Calculated properties

N-type carriers in orthorhombic perovskite calcium zirconium sulfide was studied in HSE06 with spin–orbit coupling, where its 900 K Seebeck coefficient when doped to 1e+18 carriers per cubic centimeter equals -720 uV/K, its 900 K Seebeck coefficient when doped to 1e+19 carriers per cubic centimeter equals -521 uV/K, its 900 K Seebeck coefficient when doped to 1e+20 carriers per cubic centimeter equals -324 uV/K and its 900 K Seebeck coefficient when doped to 1e+21 carriers per cubic centimeter equals -136 uV/K.
Within r2SCAN with spin–orbit coupling, holes in LiNbO2 in R3m is found to have a 900 K Seebeck coefficient when doped to 1e+18 carriers per cubic centimeter of 610 uV/K, a 900 K Seebeck coefficient when doped to 1e+19 carriers per cubic centimeter of 412 uV/K, a 900 K Seebeck coefficient when doped to 1e+20 carriers per cubic centimeter of 224 uV/K and a 900 K Seebeck coefficient when doped to 1e+21 carriers per cubic centimeter of 99 uV/K.
Within HSE06 with spin–orbit coupling, holes in lithium metatantalate in P2₁3 is found to have a 900 K Seebeck coefficient when doped to 1e+18 carriers per cubic centimeter of 887 uV/K, a 900 K Seebeck coefficient when doped to 1e+19 carriers per cubic centimeter of 689 uV/K, a 900 K Seebeck coefficient when doped to 1e+20 carriers per cubic centimeter of 490 uV/K and a 900 K Seebeck coefficient when doped to 1e+21 carriers per cubic centimeter of 292 uV/K.
Within r2SCAN with spin–orbit coupling, holes in HfTi₂Ni₃PdAs₄ in Pm (remark: The undoped crystal's own electrons and holes change the coefficient by 10 μV/K or more up to 10²⁰ per cm³ at 300 K, up to 10²¹ at 600 K and up to 10²¹ at 900 K, and the second set's often at heavier doping and lower temperature too. Those values, of which some even have their sign reversed, hang on the overlap, and on giving electrons and holes the same relaxation time. r2SCAN can close a real gap. HSE06 gives these bands no gap) is found to have a 900 K Seebeck coefficient when doped to 1e+18 carriers per cubic centimeter of -2 uV/K, a 900 K Seebeck coefficient when doped to 1e+19 carriers per cubic centimeter of -2 uV/K, a 900 K Seebeck coefficient when doped to 1e+20 carriers per cubic centimeter of 2 uV/K and a 900 K Seebeck coefficient when doped to 1e+21 carriers per cubic centimeter of 28 uV/K.
Within r2SCAN with spin–orbit coupling, holes in MgHfWO6 in P42nm is found to have a 900 K Seebeck coefficient when doped to 1e+18 carriers per cubic centimeter of 727 uV/K, a 900 K Seebeck coefficient when doped to 1e+19 carriers per cubic centimeter of 529 uV/K, a 900 K Seebeck coefficient when doped to 1e+20 carriers per cubic centimeter of 332 uV/K and a 900 K Seebeck coefficient when doped to 1e+21 carriers per cubic centimeter of 149 uV/K.
Within r2SCAN with spin–orbit coupling, holes in LaBiOSe₂ in P4/nmm (remark: The undoped crystal's own electrons and holes change the coefficient by 10 μV/K or more up to 10¹⁹ per cm³ at 600 K and up to 10²⁰ at 900 K, and the second set's often at heavier doping and lower temperature too. Those values, of which some even have their sign reversed, hang on the gap, and on giving electrons and holes the same relaxation time. r2SCAN usually makes a gap too narrow. HSE06 gives these bands a gap of 0.44 eV) is found to have a 900 K Seebeck coefficient when doped to 1e+18 carriers per cubic centimeter of -116 uV/K, a 900 K Seebeck coefficient when doped to 1e+19 carriers per cubic centimeter of -43 uV/K, a 900 K Seebeck coefficient when doped to 1e+20 carriers per cubic centimeter of 222 uV/K and a 900 K Seebeck coefficient when doped to 1e+21 carriers per cubic centimeter of 128 uV/K.
Within r2SCAN with spin–orbit coupling, holes in Ca₅Ga₂Sb₆ in Pbam (remark: The undoped crystal's own electrons and holes change the coefficient by 10 μV/K or more up to 10¹⁹ per cm³ at 300 K, up to 10²⁰ at 600 K and up to 10²⁰ at 900 K, and the second set's often at heavier doping and lower temperature too. Those values, of which some even have their sign reversed, hang on the gap, and on giving electrons and holes the same relaxation time. r2SCAN usually makes a gap too narrow. HSE06 gives these bands a gap of 0.30 eV) is found to have a 900 K Seebeck coefficient when doped to 1e+18 carriers per cubic centimeter of -10 uV/K, a 900 K Seebeck coefficient when doped to 1e+19 carriers per cubic centimeter of 2 uV/K, a 900 K Seebeck coefficient when doped to 1e+20 carriers per cubic centimeter of 95 uV/K and a 900 K Seebeck coefficient when doped to 1e+21 carriers per cubic centimeter of 38 uV/K.
N-type carriers in cuprous hexafluoroantimonate in Fm3̄m was studied in r2SCAN with spin–orbit coupling (remark: The undoped crystal's own electrons and holes change the coefficient by 10 μV/K or more up to 10²⁰ per cm³ at 300 K, up to 10²⁰ at 600 K and up to 10²⁰ at 900 K, and the second set's often at heavier doping and lower temperature too. Those values hang on the overlap, and on giving electrons and holes the same relaxation time. r2SCAN can close a real gap. HSE06 gives these bands a gap of 0.42 eV), where its 900 K Seebeck coefficient when doped to 1e+18 carriers per cubic centimeter equals -41 uV/K, its 900 K Seebeck coefficient when doped to 1e+19 carriers per cubic centimeter equals -41 uV/K, its 900 K Seebeck coefficient when doped to 1e+20 carriers per cubic centimeter equals -44 uV/K and its 900 K Seebeck coefficient when doped to 1e+21 carriers per cubic centimeter equals -48 uV/K.
Within r2SCAN with spin–orbit coupling, n-type carriers in lithium trihydrogen selenite in Pc is found to have a 900 K Seebeck coefficient when doped to 1e+18 carriers per cubic centimeter of -757 uV/K, a 900 K Seebeck coefficient when doped to 1e+19 carriers per cubic centimeter of -559 uV/K, a 900 K Seebeck coefficient when doped to 1e+20 carriers per cubic centimeter of -361 uV/K and a 900 K Seebeck coefficient when doped to 1e+21 carriers per cubic centimeter of -169 uV/K.
Within HSE06 with spin–orbit coupling, holes in CuAu-ordered GaAlN₂ in P4̄m2 is found to have a 900 K Seebeck coefficient when doped to 1e+18 carriers per cubic centimeter of 803 uV/K, a 900 K Seebeck coefficient when doped to 1e+19 carriers per cubic centimeter of 605 uV/K, a 900 K Seebeck coefficient when doped to 1e+20 carriers per cubic centimeter of 408 uV/K and a 900 K Seebeck coefficient when doped to 1e+21 carriers per cubic centimeter of 222 uV/K.
Within HSE06, electrons in NaDyS2 in R-3m is found to have a 900 K Seebeck coefficient when doped to 1e+18 carriers per cubic centimeter of -674 uV/K, a 900 K Seebeck coefficient when doped to 1e+19 carriers per cubic centimeter of -476 uV/K, a 900 K Seebeck coefficient when doped to 1e+20 carriers per cubic centimeter of -281 uV/K and a 900 K Seebeck coefficient when doped to 1e+21 carriers per cubic centimeter of -114 uV/K.
N-type carriers in sodium tetratungstate in C2/m was studied in r2SCAN with spin–orbit coupling, where its 900 K Seebeck coefficient when doped to 1e+18 carriers per cubic centimeter equals -656 uV/K, its 900 K Seebeck coefficient when doped to 1e+19 carriers per cubic centimeter equals -457 uV/K, its 900 K Seebeck coefficient when doped to 1e+20 carriers per cubic centimeter equals -259 uV/K and its 900 K Seebeck coefficient when doped to 1e+21 carriers per cubic centimeter equals -68 uV/K.
Holes in double perovskite Sr₂CaMoO₆ was studied in HSE06 with spin–orbit coupling (remark: The holes are so heavy that they may hop rather than move in bands, which the calculation assumes), where its 900 K Seebeck coefficient when doped to 1e+18 carriers per cubic centimeter equals 906 uV/K, its 900 K Seebeck coefficient when doped to 1e+19 carriers per cubic centimeter equals 708 uV/K, its 900 K Seebeck coefficient when doped to 1e+20 carriers per cubic centimeter equals 510 uV/K and its 900 K Seebeck coefficient when doped to 1e+21 carriers per cubic centimeter equals 312 uV/K.
Holes in rhombohedral pyrochlore La₃Zn₂Sb₃O₁₄ was studied in r2SCAN with spin–orbit coupling, where its 900 K Seebeck coefficient when doped to 1e+18 carriers per cubic centimeter equals 776 uV/K, its 900 K Seebeck coefficient when doped to 1e+19 carriers per cubic centimeter equals 578 uV/K, its 900 K Seebeck coefficient when doped to 1e+20 carriers per cubic centimeter equals 380 uV/K and its 900 K Seebeck coefficient when doped to 1e+21 carriers per cubic centimeter equals 184 uV/K.
N-type carriers in Ba₂CuScO₄ in P4/mmm was studied in HSE06 with spin–orbit coupling, where its 900 K Seebeck coefficient when doped to 1e+18 carriers per cubic centimeter equals -746 uV/K, its 900 K Seebeck coefficient when doped to 1e+19 carriers per cubic centimeter equals -548 uV/K, its 900 K Seebeck coefficient when doped to 1e+20 carriers per cubic centimeter equals -351 uV/K and its 900 K Seebeck coefficient when doped to 1e+21 carriers per cubic centimeter equals -163 uV/K.
Holes in strontium yttrium tantalate in I4/m was studied in HSE06 with spin–orbit coupling, where its 900 K Seebeck coefficient when doped to 1e+18 carriers per cubic centimeter equals 908 uV/K, its 900 K Seebeck coefficient when doped to 1e+19 carriers per cubic centimeter equals 709 uV/K, its 900 K Seebeck coefficient when doped to 1e+20 carriers per cubic centimeter equals 511 uV/K and its 900 K Seebeck coefficient when doped to 1e+21 carriers per cubic centimeter equals 313 uV/K.